First-principles data

GGA-PBEsol run on OH-terminated α-cristobalite SiO2(101) with 4.9 single Si-OH groups per nm², band of the C-C stretch of CH3 bonded to C (mixed with the skeletal bend at C bonded to three C and Hf; one mode per cell) at the reacting site after the step O-H* + Hf(MeCp)2Me(OMe) → O-Hf(MeCp)2(OMe)* + CH4, lateral cell size 1.6 nm² (remark: not checked against measurements; another conformer than in r2SCAN+rVV10; the product may have lower forms) finished: IR intensity per cell from the dynamic dipole normal to the surface = 0.0 km/mol
r2SCAN+rVV10 run on Si(100)-(2×1):H with one H bonded to each Si of every dimer, band of the symmetric C-H stretch of CH3 bonded to C (4 modes per cell) at the reacting site after the step Si-H* + Ir(acac)3 → Si-Ir(acac)2* + Hacac, lateral cell size 1.2 nm² (remark: not checked against measurements; the product may have lower forms) finished: IR intensity per cell from the dynamic dipole normal to the surface = 4.6 km/mol
r2SCAN+rVV10 run on a-InGaZnO4 with 6.9 surface OH sites per nm², band of the bend of OH bonded to two Zn (mixed with the twist of SiH2 bonded to two O; torsion of OH bonded to Si; the higher in wavenumber of 2 such; one mode per cell) at the reacting site after the step O-SiH2(NEt2)* + H2O → O-SiH2(OH)* + HNEt2 (earlier: SiH2(NEt2)2 binds at O-H and loses NEt2 as HNEt2), lateral cell size 1.2 nm² (remark: not checked against measurements; one small patch, and a learned potential made the glass; the product may have lower forms) finished: IR intensity per cell from the dynamic dipole normal to the surface = 3.0 km/mol
GGA-PBEsol run on β-Si3N4(0001) covered with NH2 (6.0 nm⁻²) and NH (6.0 nm⁻²), band of the N-H stretch of weakly hydrogen-bonded NH bonded to two Si (one mode per cell) at the reacting site after the step N-H* + Ru(EtCp)(dmpd) → N-Ru(EtCp)* + Hdmpd (dmpd = 2,4-dimethylpentadienyl), lateral cell size 1.5 nm² (remark: not checked against measurements; the product may have lower forms) finished: IR intensity per cell from the dynamic dipole normal to the surface = 11 km/mol
r2SCAN+rVV10 run on HfO2(-111) (monoclinic, hydroxylated, terminal OH 2.3/nm², bridging OH 2.3/nm²), band of the bend of OH bonded to two Hf (mixed with the Ti-O stretch of O bonded to Hf and Ti; the 4th highest in wavenumber of 5 such; one mode per cell) at the reacting site after the step O-H* + TiCl4 → O-TiCl3* + HCl, lateral cell size 1.3 nm² (remark: not checked against measurements; the product may have lower forms) finished: IR intensity per cell from the dynamic dipole normal to the surface = 7.5 km/mol
r2SCAN+rVV10 run on bare molybdenum (110) substrate, band of the symmetric Mo-O stretch of O bonded to three Mo (one mode per cell) at the reacting site after the step OH* → O* + H* (earlier: OH is adsorbed alone), lateral cell size 1.1 nm² (remark: not checked against measurements; the product may have lower forms) finished: IR intensity per cell from the dynamic dipole normal to the surface = 4.4 km/mol
rev-vdW-DF2 run on bare W(110), band of the bend of CH bonded to two C and Ru (mixed with the C-C stretch of CH bonded to two C and Ru; the 4th highest in wavenumber of 6 such; 2 modes per cell) at the reacting site after the step RuCp2 → Ru(C5H5)* + C5H5*, 1.1 nm² cell (remark: not checked against measurements; the product may have lower forms) finished: IR intensity per cell from the dynamic dipole normal to the surface = 0.1 km/mol
r2SCAN+rVV10 run on clean Ge(001)-2×1, band of the antisymmetric P-H stretch of PH2 bonded to Ge (one mode per cell) at the reacting site after the step PH3(g) → PH2* + H* (at the two atoms of one dimer (bare Ge and bare Ge)), 2.6 nm² cell (remark: not checked against measurements; the product may have lower forms) finished: IR intensity per cell from the dynamic dipole normal to the surface = 2.6 km/mol